Calculated properties

## Ba3Mo2O9 (R-3c)
PBE0 results
PBE0 band gap: 4.98 eV